First-principles data

amorphous Te₃₈Ge₃₂Se₃₀ by r2SCAN with HSE06's shift (remark: a learned potential made the glass; this method failed a lab check: Tauc gap, between like materials) => theoretical Tauc band gap 0.884 eV
amorphous Si₀.₇₃Al₀.₂₇O₀.₃₈N₀.₉₉ by r2SCAN with HSE06's shift (remark: a learned potential made the glass) => theoretical Tauc band gap 4.84 eV, refractive index at a wavelength of 633 nm 1.931
amorphous Ge₀.₇₉Zr₀.₁₂Ti₀.₀₉O₂ by r2SCAN with HSE06's shift (remark: a learned potential made the glass) => theoretical Tauc band gap 4.94 eV, refractive index at a wavelength of 633 nm 1.738
amorphous Si₀.₆₄Al₀.₂₈Zr₀.₀₈O₁.₀₃N₀.₅₅ by r2SCAN with HSE06's shift (remark: a learned potential made the glass) => theoretical Tauc band gap 3.95 eV, refractive index at a wavelength of 633 nm 1.804